{"formula": "hexagonal SiO2", "sg": "P6_322", "case": "neutral point defect V_O (site 1 of 2), Si-rich limit, 36-atom supercell", "xc": "PBEsol+D3(BJ)", "remark": "doubtful: it includes the strain energy of another functional's geometry", "formation energy [eV]": 0.87}
{"formula": "rhombohedral ordered Sn0.5Ge0.5S0.5Se0.5", "sg": "R3m", "case": "neutral point defect V_Sn, 28-atom cell, chemical potentials of the pure elements", "xc": "PBE", "remark": "doubtful", "formation energy [eV]": 0.95}
{"formula": "tetragonal GaHf2Sb3", "sg": "P-4m2", "case": "neutral point defect Sb_Hf, 24-atom cell, chemical potentials of the pure elements", "xc": "PET-OMat-S (machine-learned potential)", "formation energy [eV]": 3.00}
{"formula": "monoclinic ordered Si0.5Ge2.5N4", "sg": "Cc", "case": "neutral point defect V_N (site 2 of 8), 28-atom cell, chemical potentials of the pure elements", "xc": "LDA", "remark": "doubtful: it includes the strain energy of another functional's geometry", "formation energy [eV]": 4.33}
{"formula": "rutile (TiO2)", "case": "neutral point defect Li_i, Ti-rich limit, 24-atom supercell", "xc": "PBE", "remark": "doubtful: it includes the strain energy of another functional's geometry", "formation energy [eV]": -0.97}
{"formula": "Ti3Ag", "sg": "P63/mmc", "case": "neutral N interstitial, 24-atom cell, Ag-rich", "xc": "LDA", "remark": "doubtful: it includes the strain energy of another functional's geometry", "formation energy [eV]": -5.16}
{"formula": "wurtzite CdS", "case": "neutral point defect V_S, biaxially strained by -1.6% in the (0001) plane, supercell of 36 atoms, cadmium-rich", "xc": "PBE", "formation energy [eV]": 1.19}
{"formula": "hexagonal CSi5", "sg": "P-6m2", "case": "neutral point defect V_Si (site 4 of 5), C-rich limit, 36-atom supercell", "xc": "LAK", "remark": "doubtful: it includes the strain energy of another functional's geometry", "formation energy [eV]": 3.05}
{"formula": "hexagonal AlTi2N", "sg": "P6_3/mmc", "case": "neutral point defect O_i, 32-atom cell, chemical potentials of the pure elements", "xc": "PBEsol", "formation energy [eV]": -3.25}
{"formula": "wurtzite BeO", "sg": "P63mc", "case": "neutral O vacancy, 36-atom cell, Be-rich", "xc": "PBEsol", "formation energy [eV]": 1.85}
{"formula": "tetragonal ZnCuS2", "sg": "P-4m2", "case": "neutral point defect Zn_Cu, 32-atom cell, chemical potentials of the pure elements", "xc": "PBEsol", "formation energy [eV]": -1.18}
{"formula": "diamond cubic Si", "sg": "Fd-3m", "case": "neutral point defect H_i, 32-atom cell, chemical potentials of the pure elements", "xc": "MACE-MPA-0 (machine-learned potential)", "formation energy [eV]": 1.18}
{"formula": "monoclinic ordered Hf1.5Zr0.5CN", "sg": "Pm", "case": "neutral point defect V_Zr, 32-atom cell, chemical potentials of the pure elements", "xc": "LDA", "remark": "doubtful: it includes the strain energy of another functional's geometry", "formation energy [eV]": 6.21}
{"formula": "orthorhombic CdNa2SiO4", "sg": "C222_1", "case": "neutral point defect V_O (site 2 of 2), 32-atom cell, chemical potentials of the pure elements", "xc": "PBEsol", "formation energy [eV]": 4.38}
{"formula": "trigonal ordered In0.5Al0.5Sb", "sg": "P3m1", "case": "neutral point defect Al_Sb (site 6 of 6), 36-atom cell, chemical potentials of the pure elements", "xc": "PBE", "remark": "doubtful: it includes the strain energy of another functional's geometry", "formation energy [eV]": 1.90}
{"formula": "trigonal ordered Ga0.75Al0.25P0.75As0.25", "sg": "P3m1", "case": "neutral point defect V_Ga (next to 3 As and 1 P), 32-atom cell, chemical potentials of the pure elements", "xc": "MACE-MPA-0 (machine-learned potential)", "formation energy [eV]": 2.73}
{"formula": "ordered In0.5Ga0.5Se0.5Te0.5", "case": "neutral point defect V_In in a sheet, 36-atom cell, chemical potentials of the pure elements", "xc": "PBE", "formation energy [eV]": 2.35}
{"formula": "monoclinic WGeSi", "sg": "Pm", "case": "neutral point defect V_Si (next to 4 Ge, 1 Si and 5 W), 24-atom cell, chemical potentials of the pure elements", "xc": "SevenNet-0 (machine-learned potential)", "formation energy [eV]": 0.74}
{"formula": "CoNi2Si6", "sg": "C2/m", "case": "neutral Co vacancy, 36-atom cell, from the pure elements", "xc": "PBEsol", "formation energy [eV]": 3.40}
{"formula": "rhombohedral AlGaO3", "sg": "R32", "case": "neutral point defect V_O (site 2 of 2), 40-atom cell, chemical potentials of the pure elements", "xc": "SevenNet-l3i5 (machine-learned potential)", "formation energy [eV]": 5.12}
{"formula": "MgCdZn3Se5", "sg": "Imm2", "case": "neutral Se vacancy (site 5 of 5), 30-atom cell, from the pure elements", "xc": "SevenNet-l3i5 (machine-learned potential)", "formation energy [eV]": 3.27}
{"formula": "trigonal Bi2SbTe3", "sg": "P3m1", "case": "neutral point defect V_Te (site 4 of 6), 36-atom cell, chemical potentials of the pure elements", "xc": "r2SCAN+D3(BJ)", "remark": "doubtful: it includes the strain energy of another functional's geometry", "formation energy [eV]": 1.85}
{"formula": "Mg2ZnO3", "sg": "Immm", "case": "neutral O vacancy (site 2 of 2), under +1.5% of biaxial strain in the (001) plane ({110} on the underlying cubic axes), 30-atom cell, from the pure elements", "xc": "PBEsol", "formation energy [eV]": 5.50}
{"formula": "rhombohedral ZnIn2S4", "sg": "R3m", "case": "neutral Zn-on-In antisite (4-fold site), 28-atom cell, from the pure elements", "xc": "LDA", "remark": "doubtful: it includes the strain energy of another functional's geometry", "formation energy [eV]": 0.19}